Relaxed structures from a DFT study of Si on In's site next to a vacancy of In in InGaAs2 (P-4m2); In and Ga in alternate (001) planes (the real alloy is mostly random)

They can include metastable forms, forms that only their symmetry keeps from distorting, and reference structures, such as a clean host or a free molecule. Many lattices were held, and may come from another functional. Learned potentials proposed many of the starting structures, and made any amorphous part.

A supercell with the defect (32 As, 16 Ga, 14 In and 1 Si atoms, charge -2), relaxed in r2SCAN:
63
Lattice="8.306 -8.306 0 8.306 8.306 0 0 0 11.8449" pbc="T T T"
In 8.303 -8.29 0.008
In 4.146 0.014 0.012
In 8.307 0.019 0.007
In 12.46 0.014 0.007
In 8.312 4.201 0.029
As 8.334 -6.237 1.647
As 4.14 -2.069 1.611
As 8.279 -2.063 1.616
As 12.451 -2.071 1.606
As 4.143 2.088 1.616
As 8.274 2.083 1.632
As 12.448 2.092 1.605
As 8.327 6.279 1.666
Ga 6.189 -2.108 3.002
Ga 10.371 -2.086 2.976
Ga 14.516 -1.94 3.039
Ga 14.525 1.955 3.017
Ga 6.183 2.116 3.026
Ga 10.371 2.089 2.986
Ga 2.119 -1.966 3.09
Ga 2.123 1.982 3.085
As 6.25 -4.198 4.324
As 10.35 -4.165 4.342
As 10.389 -0.005 4.345
As 6.254 4.207 4.347
As 10.342 4.174 4.35
As 6.105 -0.004 4.456
As 14.829 0.021 4.494
As 2.047 0.02 4.668
In 4.153 -4.131 5.892
Si 4.118 0 5.864
In 12.594 0.011 5.854
In 4.148 4.143 5.901
In 8.293 -4.324 6.008
In 8.305 0.01 5.96
In 8.296 4.341 6.038
As 8.273 -6.621 7.27
As 4.131 -1.915 7.378
As 4.134 1.908 7.373
As 8.265 6.583 7.381
As 8.321 -2.122 7.488
As 12.485 -2.079 7.52
As 8.313 2.123 7.507
As 12.475 2.093 7.516
Ga 10.229 -6.324 8.743
Ga 6.345 -6.262 8.791
Ga 6.233 -2.057 8.827
Ga 6.226 2.028 8.841
Ga 6.329 6.203 8.843
Ga 10.244 6.274 8.787
Ga 10.397 -2.112 8.871
Ga 10.393 2.079 8.879
As 6.221 -4.167 10.193
As 10.383 -4.232 10.185
As 2.081 -0.01 10.242
As 6.224 -0.017 10.243
As 10.381 -0.018 10.239
As 14.528 -0.011 10.245
As 6.221 4.116 10.235
As 10.383 4.181 10.215
In 8.305 -4.167 11.839
In 4.155 -4.141 11.83
In 12.439 -4.146 11.835

A supercell with the defect (32 As, 16 Ga, 14 In and 1 Si atoms, charge -2), relaxed in HSE06:
63
Lattice="8.306 -8.306 0 8.306 8.306 0 0 0 11.8449" pbc="T T T"
In 8.303 -8.291 0.008
In 4.144 0.014 0.012
In 8.306 0.016 0.006
In 12.46 0.013 0.008
In 8.311 4.199 0.029
As 8.334 -6.238 1.642
As 4.138 -2.069 1.609
As 8.279 -2.064 1.613
As 12.451 -2.073 1.603
As 4.143 2.088 1.612
As 8.275 2.082 1.627
As 12.45 2.091 1.602
As 8.327 6.278 1.662
Ga 6.188 -2.108 3.003
Ga 10.372 -2.085 2.976
Ga 14.516 -1.94 3.04
Ga 14.527 1.955 3.017
Ga 6.184 2.116 3.024
Ga 10.372 2.087 2.985
Ga 2.118 -1.967 3.092
Ga 2.123 1.983 3.085
As 6.251 -4.196 4.329
As 10.35 -4.165 4.347
As 10.385 -0.004 4.35
As 6.255 4.206 4.352
As 10.344 4.173 4.355
As 6.105 -0.003 4.459
As 14.828 0.022 4.5
As 2.049 0.021 4.671
In 4.153 -4.131 5.893
Si 4.122 -0.002 5.864
In 12.591 0.011 5.853
In 4.149 4.14 5.901
In 8.294 -4.325 6.01
In 8.302 0.009 5.962
In 8.298 4.34 6.039
As 8.272 -6.625 7.263
As 4.133 -1.914 7.376
As 4.135 1.906 7.371
As 8.268 6.587 7.372
As 8.32 -2.123 7.486
As 12.485 -2.08 7.515
As 8.313 2.124 7.505
As 12.475 2.093 7.512
Ga 10.227 -6.325 8.741
Ga 6.347 -6.261 8.79
Ga 6.232 -2.058 8.829
Ga 6.226 2.03 8.842
Ga 6.331 6.206 8.838
Ga 10.243 6.273 8.787
Ga 10.396 -2.11 8.872
Ga 10.393 2.08 8.88
As 6.221 -4.167 10.198
As 10.381 -4.231 10.189
As 2.08 -0.01 10.245
As 6.223 -0.016 10.247
As 10.381 -0.016 10.243
As 14.528 -0.011 10.248
As 6.222 4.12 10.238
As 10.383 4.183 10.22
In 8.305 -4.168 11.84
In 4.155 -4.142 11.831
In 12.439 -4.146 11.832

A supercell with the defect (32 As, 16 Ga, 14 In and 1 Si atoms, charge -2), relaxed in PBEsol:
63
Lattice="8.306 -8.306 0 8.306 8.306 0 0 0 11.8449" pbc="T T T"
In 8.302 -8.286 0.008
In 4.148 0.019 0.015
In 8.305 0.024 0.008
In 12.458 0.017 0.009
In 8.313 4.205 0.033
As 8.333 -6.233 1.648
As 4.136 -2.064 1.615
As 8.279 -2.063 1.612
As 12.455 -2.067 1.61
As 4.139 2.093 1.619
As 8.274 2.088 1.636
As 12.453 2.095 1.608
As 8.324 6.287 1.673
Ga 6.19 -2.106 3.003
Ga 10.37 -2.088 2.972
Ga 14.529 1.953 3.022
Ga 6.181 2.12 3.03
Ga 10.373 2.09 2.989
Ga 2.113 -1.957 3.096
Ga 14.516 -1.931 3.051
Ga 2.119 1.979 3.089
As 6.253 -4.198 4.326
As 10.347 -4.166 4.343
As 10.392 -0.007 4.344
As 6.258 4.215 4.356
As 10.34 4.181 4.354
As 6.11 -0.003 4.454
As 14.862 0.031 4.526
As 2.015 0.03 4.695
In 4.154 -4.127 5.893
Si 4.117 0 5.866
In 12.596 0.013 5.851
In 4.145 4.145 5.902
In 8.294 -4.348 6.01
In 8.307 0.015 5.965
In 8.3 4.364 6.046
As 8.276 -6.696 7.215
As 4.129 -1.918 7.387
As 4.134 1.912 7.377
As 8.266 6.635 7.372
As 8.321 -2.134 7.479
As 12.486 -2.074 7.521
As 8.313 2.14 7.507
As 12.474 2.094 7.514
Ga 10.225 -6.346 8.722
Ga 6.354 -6.285 8.766
Ga 6.234 -2.066 8.827
Ga 6.225 2.03 8.842
Ga 6.331 6.206 8.84
Ga 10.244 6.273 8.787
Ga 10.392 -2.119 8.871
Ga 10.391 2.076 8.882
As 10.379 -4.25 10.172
As 6.222 -4.189 10.178
As 2.082 -0.011 10.245
As 6.224 -0.02 10.242
As 10.38 -0.021 10.239
As 14.526 -0.012 10.245
As 6.223 4.12 10.236
As 10.382 4.181 10.215
In 8.302 -4.169 11.831
In 4.16 -4.138 11.827
In 12.435 -4.142 11.83

A supercell with the defect (32 As, 16 Ga, 14 In and 1 Si atoms, charge -2), relaxed in RPBE:
63
Lattice="8.306 -8.306 0 8.306 8.306 0 0 0 11.8449" pbc="T T T"
In 8.303 -8.284 0.009
In 4.149 0.02 0.016
In 8.305 0.028 0.01
In 12.459 0.019 0.009
In 8.314 4.209 0.034
As 4.128 -2.064 1.618
As 8.275 -2.06 1.613
As 12.46 -2.064 1.614
As 4.131 2.093 1.624
As 8.269 2.09 1.64
As 12.459 2.095 1.613
As 8.333 -6.23 1.653
As 8.325 6.289 1.677
Ga 6.185 -2.107 3.005
Ga 10.37 -2.087 2.971
Ga 14.534 1.944 3.035
Ga 6.175 2.119 3.035
Ga 10.373 2.091 2.987
Ga 2.108 -1.947 3.11
Ga 14.519 -1.923 3.062
Ga 2.111 1.968 3.102
As 6.257 -4.199 4.328
As 10.344 -4.164 4.342
As 10.397 -0.007 4.343
As 6.262 4.215 4.356
As 10.337 4.179 4.353
As 6.095 -0.005 4.457
As 14.903 0.029 4.555
As 1.996 0.027 4.726
In 12.608 0.015 5.846
In 4.153 -4.126 5.893
Si 4.111 0 5.868
In 4.145 4.147 5.903
In 8.296 -4.356 6.021
In 8.304 0.016 5.958
In 8.302 4.368 6.054
As 8.278 -6.725 7.188
As 8.267 6.657 7.344
As 4.128 -1.91 7.383
As 4.132 1.907 7.372
As 8.321 -2.134 7.476
As 12.487 -2.072 7.521
As 8.31 2.138 7.505
As 12.475 2.093 7.515
Ga 10.219 -6.35 8.709
Ga 6.367 -6.291 8.754
Ga 6.231 -2.067 8.822
Ga 6.219 2.029 8.84
Ga 6.34 6.208 8.829
Ga 10.239 6.275 8.776
Ga 10.393 -2.119 8.871
Ga 10.391 2.075 8.88
As 10.377 -4.257 10.166
As 6.226 -4.193 10.168
As 2.084 -0.012 10.242
As 6.224 -0.022 10.241
As 10.38 -0.022 10.238
As 14.527 -0.013 10.241
As 6.225 4.121 10.23
As 10.381 4.185 10.208
In 8.301 -4.166 11.831
In 4.163 -4.137 11.824
In 12.434 -4.14 11.829
